Computed values

crystal  case  theory  remark  transition level above valence band of monoclinic HfO2 (+1/0) [eV]
V_O + 2 F near the m-HfO2(001)/a-SiO2 interface  defect depth 0.7 Å from interface 1, host m-HfO2  DFT-r2SCAN  one site in one model; a metastable level in HSE06; the same calculation in HSE06 missed its lab check  0.52